oxygen vacancy in amorphous indium–hafnium–zinc oxide (In:Hf:Zn atomic ratio 3:1:2) (mean over sites) was studied in DD-PBE0 (remark: a learned potential made the glass; not checked against measurements; in r2SCAN it would probably ionise first at most sites; a larger cell would probably lower r2SCAN's barrier at most sites), where its smallest single-jump barrier for the vacancy to move, charge 0 equals 1.33 eV.
Within r²SCAN, a Zn atom (bonded to 4 O; 2.78 Å from the defect) at an O vacancy (charge +2; the missing O was bonded to 2 In and 2 Zn; nearest metals In at 2.2 Å, Zn at 2.2 Å, In at 2.3 Å, Zn at 2.8 Å and Zn at 3.4 Å) in amorphous InZnO_x (In/Zn = 1/2) (remark: such values missed their lab check; a learned potential made the glass) is found to have a zinc-67 quadrupolar coupling C_Q of 25.8 MHz and an asymmetry parameter η of the electric field gradient tensor of 0.26.
An O atom (bonded to 1 W at 1.81 Å, 1 Ga at 1.91 Å and 1 In at 2.34 Å; bonded to the added W; 6.3 Å into the amorphous InGaZnO4 from the other interface) at W on Ga's site with added H (charge +4; 6.8 Å into the amorphous InGaZnO4 from the interface) in a stack of bilayer of a-SiO2 on top of a-InGaZnO4 was studied in HSE (remark: one small model of the interface; includes a wider rearrangement of the stack; an unsure alignment), where its net charge on O from ground-state IAO population analysis equals -0.67 e.
Gallium-site lithium neighboring gallium-site tin in gallium(III) nitride (charge 0, spin 1/2, about C1 symmetry, nucleus: Ga with 4 N at 1.92 to 1.95 Å, 1.94 Å from the atom with the most spin) was studied in PBEsol on HSE06 geometries, where its ⁶⁹Ga quadrupole coupling constant equals 11.2 MHz and its atomic spin population (Voronoi partitioning) equals -0.001 electrons.
The band of the Hf-O stretch of O bonded to Hf and Ta (mixed with the antisymmetric Hf-O stretch of O bonded to three Hf and Ta; one mode per cell) at the reacting site after the step O-H* + TaCl5 → O-TaCl4* + HCl on hydroxylated m-HfO2(-111) with 2.3 terminal and 2.3 bridging OH groups per nm² (1.3 nm² cell) was studied in GGA-PBEsol (remark: the product may have lower forms), where its bond length averaged over the stretching bonds equals 2.103 Å.
Boron-site beryllium neighboring a nitrogen monovacancy in boron nitride (F-43m) (charge +1, spin 1/2, about C3v symmetry, nucleus: B with 4 N at 1.55 to 1.57 Å, 2.57 Å from the atom with the most spin, mean of 3 alike, the lower in isotropic coupling's size of 2 such) was studied in HSE (remark: in a test radical the isotropic part was over 25% off the all-electron value), where its ¹¹B Fermi contact term A_iso equals 2.58 MHz and its ¹¹B anisotropic hyperfine constant b (A∥ = a + 2b) equals 0.74 MHz.
Within DD-RSH-CAM, magnesium-site silicon in Mg3CdTe4 (P-43m) (an ordered alloy) (remark: spin-orbit coupling matters here, and is left out; a charge may not be stable) is found to have a charge-state transition level (+1/+2) referenced to the VBM of 1.61 eV, a charge-state transition level (+1/+2) under the CBM of 1.75 eV, a charge-state transition level (0/+1) referenced to the VBM of 1.81 eV, a charge-state transition level (0/+1) under the CBM of 1.55 eV, a charge-state transition level (-1/0) referenced to the VBM of 3.14 eV and a charge-state transition level (-1/0) under the CBM of 0.21 eV.
Within HSE, the phosphorus–vacancy pair in germanium (net spin 1 μB at charge 0 and 0 μB at charge -1) (remark: the spin is unsure; depends on the cell's size; such barriers missed their lab check, and real ones can be far lower) is found to have a Marcus activation energy for hole capture by the defect in charge state -1 of 0.01 eV.
Within ωB97M-V//ωB97X-D3(BJ) (ωB97X-V for some structures), the gas-phase ligand exchange ReCl5 + Zn(C2H5)2 → Re(C2H5)Cl4 + Zn(C2H5)Cl (remark: not checked against measurements; strong spin-orbit coupling is left out) is found to have a transition-state enthalpy relative to the separated reactants at 298 K for the triplet pathway of -19.2 kJ mol⁻¹.
Within PBEsol on rescaled r2SCAN geometries, an unsupported (100) film with a thickness of 1.1 nm, made of copper dialuminide (I4/mcm) (11 atomic layers, both faces Al-terminated and cut 1.09 Å above the next Al layer, with 3.5 Cl atoms/nm² adsorbed in an ordered layer on the top face, 300 K, current along [010]) (remark: not checked against measurements; partly reconstructed from the ideal cut) is found to have a ballistic Landauer conductance per width of 10.2 G₀/nm, an area-normalized ballistic conductance of 0.716 ×10¹⁵ S/m², a conductance per unit cross section relative to bulk in the ballistic limit of 0.750, a fraction of bulk conductivity at the same constant scattering time of 0.586 and a ballistic conductance normalised by that of the bare film for the same transport direction of 0.801.
Within LC-ωPBE-D3(BJ)/SMD//B3LYP-D4, the aqueous cleavage of the Ti-O bond of Ti(OH)3-OTi(OH)3 (a cluster model of TiO2) by HF2⁻ (no further explicit waters, etchant at 1 mol/L, a path on which the metal first binds the new group) (remark: this method missed its lab check; includes the metal's uptake of water; the metal may hold too few waters; with so few waters the separated reactants lie too high, so the etchant seems too reactive; forms with a further bridge, which can be much lower, were left out) is found to have a ΔG(separated reactants → reactant complex) at 25 °C of -5.9 kJ mol⁻¹, a first transition-state free energy with respect to infinitely separated reactants (titanium–fluorine bond formation and hydrogen transfer, 25 °C) of 6.2 kJ mol⁻¹, a ΔG for forming the first intermediate, with the bond unbroken and a new non-water ligand on the metal, from the separate reactants at 25 °C of -31.1 kJ mol⁻¹, a Gibbs energy of the Ti–F bond-forming transition state (TS2) at 25 °C measured from the reactants at infinite separation of -10.6 kJ mol⁻¹, a Gibbs free energy of the second intermediate (bond intact, new non-water ligand on the metal) relative to the separated reactants at 25 °C of -60.8 kJ mol⁻¹ and a Gibbs energy ΔG of the Ti–O bond-breaking transition state TS3 at 25 °C referenced to infinitely separated reactants of -17.1 kJ mol⁻¹.
(Sr, Zr) co-substituted perovskite BaTiO3 (6 Sr on Ba sites and 6 Zr on Ti sites per 8 formula units) (one quasi-random cell, stress-free, space group Cc) was studied in HSE06 on r2SCAN+rVV10 geometries (remark: not checked against measurements), where its calculated electronic band gap equals 4.5 eV.
Within HSE06 on r2SCAN geometries, a Zn atom (bonded to 4 O; to 5 O without the defect; 2.59 Å from the defect) at an O vacancy (charge 0; the missing O was bonded to 2 In, 1 Ga and 1 Zn; nearest metals Ga at 1.4 Å, In at 2.0 Å, In at 2.2 Å, Zn at 2.6 Å and Ga at 3.2 Å) in amorphous oxide with a metal composition of In:Ga:Zn = 3:1:1 (remark: such values missed their lab check; a learned potential made the glass; it may ionize in a larger cell) is found to have a zinc-67 quadrupolar coupling C_Q of -28.9 MHz.
Interstitial Ir in β-Si3N4 (P63/m) (charge +2, spin 1/2, about Ci symmetry, nucleus: Si with 4 N at 1.72 to 1.81 Å, 3.45 Å from the atom with the most spin, mean of 2 alike) was studied in PBEsol on HSE06 geometries, where its atomic spin population (Voronoi partitioning) equals 0.000 electrons.
one Pb atom on a free-standing 1H-MoTe2 sheet with an isolated Mo vacancy was studied in rev-vdW-DF2 on r2SCAN+rVV10 geometries (remark: the same calculation in r2SCAN+rVV10 missed its lab check), where its depth of the deepest binding site below the free-atom energy (positive if bound) equals 3.23 eV, its transition-state energy relative to the isolated atom, for passage through the sheet equals -1.63 eV, its energy of the lowest-energy site referenced to the adatom on the pristine sheet equals -2.09 eV and its transition-state energy for passing through the sheet, relative to an adatom on the pristine sheet equals -0.49 eV.
Within r2SCAN+rVV10//rev-vdW-DF2, the reaction SiH3SiH2* → SiH3* + SiH2* on Ru/Si-terminated CsCl-type RuSi(110) precovered with 8.2 Si per nm² (0.97 nm² cell) (remark: not checked against measurements; the surface itself rearranges; an adsorbed state may be short-lived; a pose with a barely broken bond is lower) is found to have a reaction energy with each species adsorbed separately of -1.00 eV.